We ran r²SCAN ΔSCF on r²SCAN+rVV10 geometries on a surface Rh atom (bonded to H and 9 Rh; level with the adsorbate-free surface's top heavy atom; one of 3 alike) beside the adsorbed product of the step OH* → O* + H* (earlier: OH is adsorbed alone) on uncovered (111) face of rhodium (coverage 1.01 × 10¹⁴ cm⁻²) (remark: the product may have lower forms) and found that its Fermi-referenced Rh 3d5/2 XPS binding energy calibrated to a single measured peak is 306.82 eV, its ΔBE(Rh 3d5/2) vs. the substrate peak is -0.40 eV, its initial-state component of the Rh 3d5/2 binding energy shift with respect to the substrate line is -0.44 eV and its final-state contribution to the Rh 3d5/2 core-level shift relative to the substrate peak is 0.04 eV.